Calculated properties

PBE0-D3(BJ)/SMD//B3LYP-D4 run on aqueous cleavage of the Si-O bond of SiF2-O in the ring SiF2O(SiH2O)3 (a cluster model of SiO2) by acid hydrolysis with H3O⁺, associative pathway, 3 additional explicit waters, etchant concentration 1 mol/L (remark: this method missed its lab check; probably too high, as the hydronium must stay beside the bond) finished: Gibbs energy barrier at 25 °C (largest rise from the reactants or any minimum reached first) = 79.9 kJ/mol, log10 of the Eyring rate per bond in s⁻¹ (25 °C, 1 mol/L of etchant) = -1.2
HSE06 + Boltzmann transport with a constant relaxation time run on tetragonal Pt5ZnAs (space group P4/mmm), r2SCAN-relaxed structure (remark: the same calculation in r2SCAN missed its lab check on Hall coefficients for a constant mean free path) finished: ordinary weak-field Hall coefficient at 295 K (negative if electron-like) (field along a) = 3.77 ×10⁻¹⁰ m³/C, ordinary weak-field Hall coefficient at 295 K (negative if electron-like) (field along c) = 2.80 ×10⁻¹⁰ m³/C, ordinary weak-field Hall coefficient at 295 K (negative if electron-like) (averaged over directions) = 3.44 ×10⁻¹⁰ m³/C
r2SCAN with semicore states run on amorphous InGaZnO4 quenched at 270 K/ps, Zn atom (bonded to 4 O at 1.91 to 2.14 Å), non-defective cell, melt-quench realization 2 (remark: such values missed their lab check; a learned potential made the glass; the sign means little, as η is near 1) finished: quadrupole coupling C_Q of ⁶⁷Zn = 26.2 MHz
ωB97M-V//PBE0-D3(BJ) run on the gas-phase reaction As(CF3)Cl2 → AsCl2 + CF3 finished: bond dissociation enthalpy at 298 K = 238.7 kJ/mol, Gibbs energy of reaction at 298 K and 1 bar = 185 kJ/mol, Gibbs energy of reaction at 500 K and 1 bar = 148 kJ/mol, Gibbs energy of reaction at 700 K and 1 bar = 111 kJ/mol
GGA-PBEsol run on coherent, periodic (111) multilayer of perovskite-phase SrTiO3 and LaScO3, P1 phase, stress-free 2/2 cation-layer sequence, a ≤ b ≤ c along the pseudocubic axes (remark: the same calculation in r2SCAN+rVV10 missed its lab check; the cell is polar, so this may be a frozen ferroelectric's response; omits the quantum motion that keeps real SrTiO3 non-polar) finished: soft-mode frequency along a = 146 cm-1, soft-mode frequency along b = 147 cm-1, soft-mode frequency along c = 151 cm-1, soft-mode share of the ionic permittivity along a = 0.29, soft-mode share of the ionic permittivity along b = 0.10, soft-mode share of the ionic permittivity along c = 0.17
r2SCAN+rVV10 run on pseudomorphic Ru/Mo(100) finished: biaxial misfit strain (positive if stretched) (against bcc (100) at the same volume per atom) = 5.1 %
transition-state theory on rev-vdW-DF2//r2SCAN+rVV10 (no better than guessing on published processes) run on bare Mo(110) vs. amorphous Si3N4 (4.3 nm⁻² NH2, 4.3 nm⁻² NH), initial uptake of Mo(CO)6 after the inhibitor pivalic acid (100 Pa; a full layer wherever it stays), precursor partial pressure 10 Pa (remark: this method missed its lab check on sticking probabilities; first steps on ideal surfaces, not a film's selectivity; one patch of a glass that a learned potential made; the limits are for a further step that takes 1 s or no time; the slab has a lower form; this approach missed its lab check on selectivity; uptake on Mo(110) is rough; uptake on Si3N4 is rough) finished: lower limit of log10 of the uptake rate on Mo(110) over that on Si3N4 (150 °C) = -5.4, upper limit of log10 of the uptake rate on Mo(110) over that on Si3N4 (150 °C) = 5.6
r2SCAN+rVV10 run on bare Mo(110), Cl atom (bonded to Si) of intact adsorbed Si(nPr)Cl3, coverage 0.89 per nm² (remark: at best metastable, as a reacted form is lower) finished: bond length Cl-Si = 2.04 Å, height above the adsorbate-free surface's top heavy atom = 5.6 Å
r2SCAN+rVV10 run on PSG with a 1:8 P:Si atomic ratio (modeled as Si32P4O74), reaction P-O + NH3 → P-NH2 + H-O of one molecule with one P-O bond, in the transition-state structure for one 1.58 Å bond of the attacked PO4 unit, selected for a low-energy TS, the leaving O bridging 2 P at an angle of 132° (remark: the glass is a bond-switching model) finished: distance from the attacked P to the leaving O = 2.20 Å, distance from the attacked P to the molecule's N = 1.81 Å, distance from the molecule's N to the transferred H = 1.03 Å, distance from the leaving O to the transferred H = 2.15 Å
optB88-vdW//PBE0-D3(BJ) run on gas-phase reaction Ru(Me-amd)2(CO)2 → RuH(Me-amd)(CO)2 + CH3NC(CH3)NCH2, Me-amd: N,N'-dimethylacetamidinate (remark: not checked against measurements) finished: reaction enthalpy at 298 K = 197.7 kJ/mol
r2SCAN meta-GGA run on amorphous InGaZnO_x (In/Ga/Zn molar ratio 1/2/1), O atom (bonded to 1 In and 2 Ga; 2.78 Å from the defect) at an O vacancy (charge +2; the missing O was bonded to 2 Ga and 1 Zn; nearest metals Zn at 2.2 Å, Ga at 2.3 Å, Ga at 2.3 Å, Ga at 3.0 Å and Ga at 3.2 Å) (remark: not checked against measurements; a learned potential made the glass; without the cell's charged background, about 0.2 eV higher per unit of positive charge; with the core hole its sign may differ) finished: initial-state O 1s binding-energy shift (relative to its element's mean in the defect-free film) = 0.13 eV, initial-state O 1s binding-energy shift (relative to the same atom without the defect) = 0.33 eV
PBE0-D3(BJ)//ωB97X-D3(BJ) run on the gas-phase dissociation ZnCl2(SMe2) → ZnCl2 + Me2S (remark: not checked against measurements) finished: bond dissociation energy at 0 K = 0.81 eV
BEEF-vdW on rescaled rev-vdW-DF2 geometries run on outward hopping of atomic C at the Rh(100) facet, C areal density 1.7 nm⁻², from the energetically preferred site 2.15–4.3 Å below the surface to that in the top 2.15 Å finished: overall barrier (without zero-point energy) = 1.56 eV
HSE06 on r2SCAN geometries run on an extra Al atom in amorphous SiOₓ with x = 1.5, charge 0, mean over cells (remark: not checked against measurements; the glass is a bond-switching model) finished: barrier to migrate 10 Å from its lowest site = 2.20 eV
GGA-PBEsol run on hcp Ti, In–vacancy pair, ground-state configuration along the migration path finished: local moment on the solute = 0.0 μB, change in the total moment from the defect = 0.0 μB
ωB97X-D3(BJ) run on gaseous CrS2⁺, quartet, rearranged, cation of: chromium disulfide finished: shortest Cr-S distance = 2.277 Å, S-Cr-S angle = 51 degrees
PBEsol ΔSCF on r2SCAN geometries run on diamond-cubic Ge (space group Fd-3m), P on Ge's site next to interstitial O, at the measured lattice, charge +1, atom: P with 1 O at 1.57 Å and 3 Ge at 2.38 to 2.39 Å, part of the defect (remark: such values missed their lab check, which had only other elements; one k-point can split like atoms by about 0.3 eV; less sure, as charge may have moved towards the hole) finished: core-level P 2p binding-energy shift (relative to P on Ge's site at charge +1) = 0.92 eV
r2SCAN+rVV10 run on hydroxylated (-111) surface of monoclinic ZrO2 with 4.5 bridging OH groups per nm², C atom (in C3H5O2; bonded to 2 O and C) of reacted EtCOOH (split into C3H5O2 (on Zr) and H (on O)), adsorption density 0.75 nm⁻² (remark: other products may be lower) finished: shortest bond length C-O = 1.25 Å, longest bond length C-O = 1.29 Å, bond length C-C = 1.51 Å, height above the adsorbate-free surface's top heavy atom = 1.4 Å
r2SCAN+rVV10 run on (101) surface of α-cristobalite SiO2 with a single-silanol density of 4.9 nm⁻², O atom (in C6H20HfN3O3Sn; bonded to Sn and Hf; accepting an H bond from O) of the adsorbed product of the step Hf-O-H* + Sn(NMe2)4 → Hf-O-Sn(NMe2)3* + HNMe2 (earlier: HfCl4 binds at O-H and loses Cl as HCl, then H2O replaces the grafted group's Cl with OH, releasing HCl (three times)), adsorption density 0.61 nm⁻² (remark: the product may have lower forms) finished: bond length O-Sn = 1.97 Å, bond length O-Hf = 2.02 Å, hydrogen-bond length from H to its acceptor (accepted from O) = 1.59 Å, height above the adsorbate-free surface's top heavy atom = 1.3 Å
LAK ΔSCF on r2SCAN geometries run on amorphous ternary oxide containing indium and gallium in a mole ratio of 3 to 1, Ga atom (neighbours O at 1.86, 1.89 and 1.89 Å; H at 1.53 Å; nearest metal In at 3.00 Å; 1.53 Å from the defect) at an O vacancy holding two H (charge 0; as two H on metals; the missing O was bonded to 1 In and 2 Ga; nearest metals Ga at 1.8 Å, In at 2.2 Å, Ga at 2.5 Å, Ga at 2.9 Å and Ga at 3.5 Å) (remark: not checked against measurements; a learned potential made the glass) finished: core-level Ga 2p binding-energy shift (relative to its element's mean in the defect-free film) = -0.73 eV
r2SCAN+rVV10 run on initially bare Al(110), after adsorbing 6.7 O per nm², 0.90 nm² cell (remark: a rebuilt layer, which a real surface needn't reach; from a provisional projection) finished: mean ICOHP of the intact back bonds to Al before the modification (surface Al bonded to 1 O of the added atoms) = -2.06 eV, mean ICOHP of the intact back bonds to Al after the modification (surface Al bonded to 1 O of the added atoms) = -1.70 eV
r2SCAN on r2SCAN+rVV10 geometries run on 2H-phase MoSe2 (P63/mmc) with 3.12% V-for-Mo substitution (dopant concentration 5.0×10²⁰ cm⁻³), bulk layered material, ordered neutral dopants, lattice constants fixed at pristine r2SCAN+rVV10 values, SOC neglected (remark: not checked against measurements) finished: energy of the conduction valley at 0.25 of the way from K to H relative to the band edge (undoped host) = 0.179 eV, change on doping in the energy of the conduction valley at 0.25 of the way from K to H relative to the band edge = -0.017 eV, depth of the valence valley at K below the valence band edge (undoped host) = 0.323 eV, change on doping in the depth of the valence valley at K below the valence band edge = -0.059 eV
r2SCAN+rVV10 run on Ge-doped monoclinic Hf0.25Zr0.75O2 (P21/c) with 3.12% of cation sites substituted, unstressed, disorder represented by a single Zr24Hf7GeO64 quasirandom cell (remark: not checked against measurements) finished: Hill bulk modulus = 183 GPa, Hill shear modulus = 90 GPa
r2SCAN meta-GGA run on the Sc adatom on Al/Sc-terminated L12 Al3Sc(111), ideal cut (remark: this method missed its lab check on pure metals' adatoms) finished: migration barrier = 0.53 eV, activation energy of diffusion, formation plus migration (stoichiometric crystal at 300 °C) = 2.15 eV